Simulation summary

Ir (Fm-3m, no. 225), randomly distributed substitutional Ag on Ir sites, c = 2.9/100 per lattice site / PBEsol / density of states at the Fermi level 0.90 states/(eV atom)
pristine β-Si3N4(0001), etch step ClF3(g) → ClF (on 1 Si) + 2 F (each on 1 Si) (ClF3 breaking its Cl-F bond), simulation box with 1.50 nm² in-plane area / r2SCAN+rVV10 (remark: the surface is metastable, as it has a lower form; charges from the smooth valence density) / total Bader charge of the atoms that came from the gas (with the products adsorbed) -2.02 e
amorphous phase of In-Ga-Zn-O with 5:1:6 cation stoichiometry, Zn atom (bonded to 4 O; 3.29 Å from the defect) at an O vacancy holding one H (charge +1; as H on metal; the missing O was bonded to 3 In and 1 Zn; nearest metals Zn at 2.0 Å, In at 2.3 Å, In at 2.4 Å, In at 2.8 Å and In at 2.8 Å) / r2SCAN (remark: not checked against measurements; a learned potential made the glass; without the cell's charged background, about 0.2 eV higher per unit of positive charge; with the core hole its sign may differ) / initial-state Zn 1s binding-energy shift (relative to its element's mean in the defect-free film) 0.02 eV / initial-state Zn 1s binding-energy shift (relative to the same atom without the defect) -0.05 eV
Al2Sc (Fd-3m, no. 227), interstitial O paired with a vacancy on the Sc sublattice / r2SCAN + defect scattering theory (remark: not checked against measurements) / residual resistivity in the dilute limit 44.7 μΩ cm per at.%